First-principles data

At the hybrid DFT (HSE06) level, a neutral Mo vacancy (next to 3 C and 3 N) in NbMo3C2N2 (space group P-6m2) (32-atom cell) shows a density of states N(E) averaged over approximately EF ± 0.4 eV of 0.233 states/eV per atom.
According to DFT (PBEsol), Na substituting for W in WRh3 (space group P63/mmc) (1 in 6) has a density of states N(E) averaged over approximately EF ± 0.4 eV of 0.724 states/eV per atom.
At the SOGGA level, ordered LaZnSi0.5Ge0.5 (space group C2221, orthorhombic) shows a density of states N(E) averaged over approximately EF ± 0.4 eV of 0.549 states/eV per atom and an enthalpy of mixing ΔH_mix from the I-4m2 end members LaZnSi and LaZnGe of 1.002 meV atom⁻¹.
According to DFT (r2SCAN), a neutral Co vacancy (site 1 of 4) in WCo4NiSi9 (space group R3m) (45-atom cell) has a density of states N(E) averaged over approximately EF ± 0.4 eV of 0.312 states/eV per atom.